DFT results

| compound | symmetry | system | method | result |
|---|---|---|---|---|
| SrMg4Ge3 | P4/mmm | - | r2SCAN meta-GGA | lattice constant a 4.538 angstrom; unit cell dimension c 8.775 angstrom |
| Mg$_{5}$Rh$_{2}$Pt | Pbam | - | DFT-LDA | electronic DOS in a window of about ±0.4 eV centered on the Fermi energy 0.402 states/eV per atom |
| USbAsO$_{6}$ | Cm | - | rVV10 | calculated lowest direct band-gap energy E$_{dir}$ 1.498 eV |
| Zr2N2O | I4/mmm | (101) surface, 3.8 Å film | r2SCAN+D3(BJ)-ATM+SOC | calculated lowest direct band-gap energy E$_{dir}$ 3.626 eV |